{"formula": "HgPbCl6", "sg": "R-3", "xc": "PET-MAD-S 1.6+D3(BJ) (machine-learned potential)", "formation enthalpy [eV per atom]": -0.82}
{"formula": "Ag3BiSe4", "sg": "P-43m", "xc": "GGA-PBEsol", "formation enthalpy [eV per atom]": -0.03}
{"formula": "BeCu4S4Te", "sg": "R3m", "xc": "r2SCAN meta-GGA", "formation enthalpy [eV per atom]": -0.40}
{"formula": "Ba4H4At3I", "sg": "I4mm", "xc": "r2SCAN+SOC", "formation enthalpy [eV per atom]": -1.31}